With PET-OMat-S (machine-learned potential), we obtain for Ta3Te4 (space group #12) an arithmetic mean of the Voigt and Reuss shear moduli of 44.53 GPa and a Young's modulus E in the Hill approximation of 111.4 GPa. With PET-OMat-S (machine-learned potential), we obtain for TaW2Re (space group F-43m) an arithmetic mean of the Voigt and Reuss shear moduli of 136.4 GPa, a Young's modulus E in the Hill approximation of 352.7 GPa, an elastic stiffness coefficient c11 of 483.8 GPa, an elastic stiffness coefficient c12 of 183.3 GPa, an elastic stiffness coefficient c44 of 127.9 GPa and a ν_VRH of 0.293.